Calculated properties

O in-diffusion at Rh(211) (stepped surface), weakest-bound atom of a 9.9 atoms/nm² O adlayer (7 per supercell), from its preferred adsorption site to its preferred subsurface site in the top 2.15 Å, others still adsorbed / BEEF-vdW on rescaled rev-vdW-DF2 geometries (remark: not checked against measurements; the saddle leads to a state with another adatom moved) / overall barrier (without zero-point energy) 1.18 eV
CO2* → CO* + O* on Ir(111) precovered with 7.8 × 10¹⁴ CO cm⁻², in-plane cell area 1.03 nm² / rev-vdW-DF2 (remark: not checked against measurements; the layer rearranges into a higher form than its reference, and a lower one may exist) / reaction energy (each species adsorbed separately) -0.03 eV